Computed values

a free-standing (001) film of 6 cation layers cut from polar orthorhombic (Pca21) HfO2, polar axis c, 1×2 cell, with 1 × (O²⁻ added on the positive face and O²⁻ taken off on the negative face) per 52 Å² cell by PBEsol on r2SCAN+rVV10 geometries (remark: not checked against measurements; rough, as the bare film leaves this phase) => energy change ΔE on adding charges to the faces of the bare film, per pair (negative if exothermic) 2.821 eV
free-standing (101) slab of polar orthorhombic (Pca21) Hf0.5Zr0.5O2 with 8 cation layers, polarization along the c axis, alternating Hf/Zr layers, coverage of 5 H2O per 37 Å² on each surface by LDA on r2SCAN+rVV10 geometries (remark: the same calculation in r2SCAN+rVV10 missed its lab check; includes the effect of the field from its faces' net charge) => adsorption energy per H2O relative to the bare film (negative if favorable) -1.551 eV
a free-standing (001) film of 6 cation layers cut from polar orthorhombic (Pca21) ZrO2, polar axis c, in-plane lattice relaxed, with areas as cut, with 1 × (OH⁻ added on the positive face and H⁺ added on the negative face) per 27 Å² cell by PBEsol on r2SCAN+rVV10 geometries (remark: not checked against measurements; rough, as the bare film leaves this phase) => total-energy change per pair of compensating surface charges, relative to the bare film, with H2O consumed (negative if favored) 0.832 eV